{"formula": "LaAgAlSi2", "sg": "I4mm, tetragonal", "xc": "BLYP", "ΔHf [eV per atom]": -0.3}
{"formula": "ZrS2", "sg": "Fd-3m", "experimental value": "ZrS2 (P-3m1): formation enthalpy -135.3 kcal/mol, or -1.956 eV/atom (298 K)", "xc": "SCAN", "remark": "doubtful: it includes the strain energy of another functional's geometry", "ΔHf [eV per atom]": -1.8}
{"formula": "ordered Sc0.6Al0.4N", "sg": "R-3m, rhombohedral", "xc": "BLYP", "remark": "doubtful: it includes the strain energy of another functional's geometry", "ΔHf [eV per atom]": -1.8}
{"formula": "SrYZn2Si2", "sg": "P-3m1, trigonal", "xc": "HSE", "remark": "doubtful: it includes the strain energy of another functional's geometry", "ΔHf [eV per atom]": -0.6}